{"compound": "Cs2NiF5", "space_group": "P4/mmm", "method": "PBEsol", "Voigt–Reuss–Hill shear modulus [GPa]": 14.48, "Hill-averaged Young's modulus [GPa]": 36.54, "frequency of the highest optical mode at Γ in the computed cell [cm^-1]": 573.0, "highest spin magnetic moment among all atomic sites [μB]": 0.591, "Poisson's ratio ν_H in the Hill approximation": 0.261, "longitudinal sound speed in the polycrystalline material [km s⁻¹]": 3.239}
{"compound": "MgSc2HfO6", "space_group": "R3", "method": "PBEsol", "Voigt–Reuss–Hill shear modulus [GPa]": 80.42, "Hill-averaged Young's modulus [GPa]": 208.5, "elastic modulus C11 [GPa]": 304.7, "elastic modulus C12 [GPa]": 145.4, "elastic modulus C13 [GPa]": 102.8, "elastic modulus C33 [GPa]": 245.8}
{"compound": "Al4As3Bi", "space_group": "P-43m", "method": "r2SCAN", "Voigt–Reuss–Hill shear modulus [GPa]": 39.19, "Hill-averaged Young's modulus [GPa]": 98.22, "elastic modulus C11 [GPa]": 102.2, "elastic modulus C12 [GPa]": 48.34, "elastic modulus C44 [GPa]": 50.37}
{"compound": "Al4NP3", "space_group": "Amm2", "method": "PET-OMat-S+D3(BJ) (machine-learned potential)", "Voigt–Reuss–Hill shear modulus [GPa]": 49.69, "Hill-averaged Young's modulus [GPa]": 127.3, "Poisson's ratio ν_H in the Hill approximation": 0.281, "theoretical Vickers hardness (H_v, empirical model) [GPa]": 7.503, "longitudinal sound speed in the polycrystalline material [km s⁻¹]": 7.969, "transverse sound velocity v_t of the polycrystalline aggregate [km s⁻¹]": 4.398}
{"compound": "CuAl5", "space_group": "Pmmm", "method": "EAM (force field)", "Voigt–Reuss–Hill shear modulus [GPa]": 33.55, "Hill-averaged Young's modulus [GPa]": 89.55, "Poisson's ratio ν_H in the Hill approximation": 0.335, "longitudinal sound speed in the polycrystalline material [km s⁻¹]": 6.253, "transverse sound velocity v_t of the polycrystalline aggregate [km s⁻¹]": 3.117, "elastic Debye temperature θ_D [K]": 414.0}
{"compound": "RbZnSbI6", "space_group": "P312", "method": "MACE-MPA-0 (machine-learned potential)", "Voigt–Reuss–Hill shear modulus [GPa]": 2.93, "Hill-averaged Young's modulus [GPa]": 7.91, "elastic modulus C11 [GPa]": 19.61, "elastic modulus C12 [GPa]": 10.40, "elastic modulus C13 [GPa]": 5.72, "elastic modulus C33 [GPa]": 7.45}
{"compound": "TiWC2", "space_group": "R3m", "method": "SevenNet-0 (machine-learned potential)", "Voigt–Reuss–Hill shear modulus [GPa]": 107.7, "Hill-averaged Young's modulus [GPa]": 289.8, "elastic modulus C11 [GPa]": 454.1, "elastic modulus C12 [GPa]": 237.7, "elastic modulus C13 [GPa]": 224.5, "elastic modulus C33 [GPa]": 540.0}
{"compound": "HfW2VC4", "space_group": "P4/mmm", "method": "PET-MAD-S 1.6 (machine-learned potential)", "Voigt–Reuss–Hill shear modulus [GPa]": 143.7, "Hill-averaged Young's modulus [GPa]": 370.6, "elastic modulus C11 [GPa]": 628.8, "elastic modulus C12 [GPa]": 123.7, "elastic modulus C13 [GPa]": 117.6, "elastic modulus C33 [GPa]": 661.3}